DFT results

amorphous InGaZnO4 of low density (4.75 g/cm³), Ga atom (bonded to 4 O; 2.33 Å from the defect) at interstitial H (charge -1; as a hydroxyl; nearest metals Ga at 2.3 Å, In at 2.6 Å, Zn at 3.0 Å, Ga at 3.1 Å and In at 3.1 Å)
functional: r²SCAN
remark: such values missed their lab check; a learned potential made the glass; metals trap two of the electrons, and in HSE06 such forms are almost never as stable as charge +1
quadrupole coupling C_Q of ⁷¹Ga: 7.1 MHz
field-gradient asymmetry η: 0.61